Computed values

bare GaN(101̄0) surface, one impact of a neutral 15 eV Ar atom, normal incidence, impact line 1.79 Å from a top N atom and 1.80 Å from a Ga atom 0.3 Å below the top, slab at 0 K by r²SCAN molecular dynamics (remark: one trajectory, not a mean) => Ar projectile depth at deepest penetration (from the topmost host atom, positive downward) -0.19 Å, closest approach d_min of the incident particle to any Ga atom 1.87 Å, closest approach d_min of the incident particle to any N atom 2.09 Å, highest recoil energy among the slab's gallium atoms 1.52 eV, highest recoil energy among the slab's nitrogen atoms 1.50 eV
clean Cu(111) dosed with 9.1 Cl atoms per nm², one impact of a neutral 15 eV Ar atom, normal incidence, aimed 0.1 Å from the middle of the widest gap between the top atoms, path passing 0.09 Å from Cu 0.5 Å below the top and 1.39 Å from Cu 2.5 Å below the top, slab at 0 K by r²SCAN molecular dynamics (remark: one trajectory, not a mean) => Ar projectile depth at deepest penetration (from the topmost host atom, positive downward) -0.85 Å, closest approach d_min of the incident particle to any Cl atom 3.17 Å, closest approach d_min of the incident particle to any Cu atom 1.49 Å, highest recoil energy among the slab's copper atoms 10.01 eV, highest recoil energy among the slab's chlorine atoms 0.02 eV
F-Si(100)(2×1) with one Si-F bond on each dimer atom, one impact of a neutral 50 eV Ar atom, perpendicular incidence, target point 0.1 Å from the highest Si, line 0.59 Å from F lying 1.5 Å above the top and 0.10 Å from Si lying at the top, substrate at 0 K by r²SCAN molecular dynamics (remark: one trajectory, not a mean) => Ar projectile depth at deepest penetration (from the topmost host atom, positive downward) -0.34 Å, closest approach d_min of the incident particle to any F atom 1.38 Å, closest approach d_min of the incident particle to any Si atom 1.86 Å, highest recoil energy among the slab's silicon atoms 14.98 eV, highest recoil energy among the slab's fluorine atoms 27.67 eV
(0001) surface of β-Si₃N₄ bearing 6.0 F and 6.0 NH per nm², one impact of a neutral 50 eV Ar atom, θ = 0°, impact point 0.1 Å from the uppermost Si atom, impact parameter 0.93 Å to an F at +1.1 Å and 0.10 Å to an Si at −0.1 Å relative to the top, Ts = 0 K by r²SCAN molecular dynamics (remark: one trajectory, not a mean) => Ar projectile depth at deepest penetration (from the topmost host atom, positive downward) -0.92 Å, closest approach d_min of the incident particle to any F atom 1.51 Å, closest approach d_min of the incident particle to any H atom 2.03 Å, closest approach d_min of the incident particle to any N atom 1.88 Å, closest approach d_min of the incident particle to any Si atom 1.53 Å, highest recoil energy among the slab's silicon atoms 7.42 eV
single free-standing layer of hexagonal BN, one impact of a neutral 15 eV Ar atom, incident along the normal, aimed at a point 0.1 Å from the highest B atom, on a line that passes 0.10 Å from B at the top and 1.38 Å from N at the top, slab at 0 K by RPBE molecular dynamics (remark: not checked against measurements; one trajectory, not a mean) => Ar projectile depth at deepest penetration (from the topmost host atom, positive downward) -1.13 Å, max. target-atom recoil energy 2.03 eV